First-principles data

Q: What does HSE06 give for the vacancy-Ga pair (V_N–Ga_Al) in wurtzite AlN (P6_3mc) (charge 0, spin 1/2, about C1 symmetry, nucleus: N with 3 Al at 1.86 to 1.87 Å and 1 Ga at 1.99 Å, 1.99 Å from the atom with the most spin)?
A: The isotropic ¹⁴N hyperfine coupling a is 25.3 MHz, the axial ¹⁴N hyperfine coupling b (A∥ = a + 2b) is 3.11 MHz, the quadrupole coupling eQVzz/h of ¹⁴N is 0.90 MHz, the field-gradient asymmetry η is 0.15, the net spin on the atom (in its Voronoi cell) is 0.067 electrons and the net s spin on the atom (in its PAW sphere) is 0.009 electrons.

Q: What does HSE06 give for Li on Ga's site next to interstitial H in wurtzite GaN (P63mc) (charge +1, spin 1, about Cs symmetry, nucleus: N with 3 Ga at 1.95 to 1.99 Å and 1 Li at 2.05 Å, with the most spin, mean of 2 alike)?
A: The isotropic ¹⁴N hyperfine coupling a is 11.9 MHz, the axial ¹⁴N hyperfine coupling b (A∥ = a + 2b) is 17.3 MHz, the quadrupole coupling eQVzz/h of ¹⁴N is 4.31 MHz, the field-gradient asymmetry η is 0.05, the net spin on the atom (in its Voronoi cell) is 0.740 electrons and the net s spin on the atom (in its PAW sphere) is 0.018 electrons.